Within r²SCAN, VW₂MoSi₈ (P4/mmm, #123) is found to have a ΔEf of -0.38 eV per atom. Y₂SiC₂N₆ (C2/m, #12) was studied in SG4 (remark: doubtful: it includes the strain energy of another functional's geometry), where its ΔEf equals -0.63 eV per atom.